First-principles data

compound; symmetry; case; lab value; functional; remark; result
NiAl2; #164; ε_biax = +0.5% in the (0001) plane; -; DFT-PBEsol; without LO-TO splitting; top zone-centre optical mode 359 cm^-1
GaTaTe4; #10; -; -; PBE+D3(BJ); -; volume per atom 27.2 Å3/atom
Y2Al2GeSi; #12; ε_biax = +3% in the (100) plane; -; PET-OMAD-S (machine-learned potential); -; "E_strain 21.85 meV atom⁻¹; average of the two in-plane principal stresses (tension taken as positive) 5.511 GPa"
LaCd2Ge2; #164; -; -; PET-OMat-S (machine-learned potential); -; K_0 56 GPa
ZrPdSe4; P2/m; on the lattice of ZrPdTe4; -; rev-vdW-DF2; -; calculated electronic band gap 0.00 eV
PbSi7; #6; -; -; DFT-r2SCAN; -; volume per atom 22.1 Å3/atom
Zn3SeTe2; #156; -; -; DFT-PBE; -; "VRH shear modulus G 23.63 GPa; E_Hill 60.75 GPa; elastic stiffness constant C11 83.28 GPa; elastic stiffness constant C12 30.88 GPa; elastic stiffness constant C13 26.50 GPa"
AuAlCl4; #166; -; -; PBE+D3(BJ); -; DOS near E_F (about ±0.2 eV) 1.032 states/eV per atom
InAlPAs; #160; -; -; DFT-PBEsol; -; lowest zone-center optical phonon frequency (negative if imaginary) 66.21 cm^-1
GaYN2; #160; -; -; DFT-PBEsol; -; K_0 129 GPa
CeHgSn; P63mc; -; -; DFT-PBEsol; -; "spin polarization ratio near the Fermi energy 66.94 %; largest on-site spin moment 0.857 Bohr magnetons"
ZrMoN2; #164; cell parameters taken from NbMoN2; -; DFT (LDA); -; DOS near E_F (about ±0.2 eV) 0.282 states/eV per atom
Hf3Si3N8; #44; -; -; DFT-PBE; -; orientationally averaged effective hole mass (harmonic average) 0.658 mₑ
Bi2TeSe; P3m1; +1.5% uniaxial strain along [11-20], other dimensions held; -; revTPSS; -; calculated electronic band gap 0.00 eV
Ti2Ni21B6; #225; -; -; DFT-PBE; -; calculated E_CBM − E_VBM over the mesh k-points only (may exceed the true E_g, taken as 0 if below 0.1 eV) 0.00 eV
Cd2SeTe; R3m; +2% biaxial strain in the (0001) plane; -; PBE0@PBE; -; calculated electronic band gap 1.58 eV
α-wolfram; -; -; bulk modulus = 310 GPa (bcc); rev-vdW-DF2; -; K_0 322 GPa
B2 ZrRu; Pm-3m; -; melting point = 2100 °C (CsCl type); DFT-PBEsol; -; "DOS near E_F (about ±0.2 eV) 0.307 states/eV per atom; average band velocity magnitude at E_F 6.941 10⁵ m/s; melting temperature 2301 K"
GaAl2PAs2; #156; ε_biax = +2% in the (0001) plane; -; WC; -; "E_strain 8.894 meV atom⁻¹; average of the two in-plane principal stresses (tension taken as positive) 3.163 GPa"
InAlSb2; #115; -; -; DFT-PBEsol; -; "elastic stiffness constant C33 69.15 GPa; elastic stiffness constant C44 31.56 GPa; Poisson's ratio (Hill) 0.283; theoretical Vickers hardness (H_v, empirical model) 3.704 GPa; longitudinal wave velocity of the polycrystalline aggregate 4.016 km s⁻¹; polycrystalline transverse sound velocity 2.209 km s⁻¹"
GeSi3O8; P3; -; -; revPBE; -; orientationally averaged effective hole mass (harmonic average) 1.922 mₑ
GeSi4C4Sn; Imm2; +1% biaxial strain in the (001) plane; -; DFT-PBE; -; "maximum first-shell Si–neighbour separation r_max 1.964 Å; lattice strain Δd/d_0 of the (001) planes -0.673 %"
LiMo3S6; P-3m1; -; -; DFT (LDA); doubtful: it includes the strain energy of another functional's geometry; formation energy per atom -0.99 eV atom⁻¹
β-trisilicon tetranitride; #176; uniaxially strained by +3% along [11-20]; unstrained Si3N4 (c (cubic), Fd-3m): band gap = 4.8 eV; PBE0@PBE; -; calculated lowest direct bandgap 6.688 eV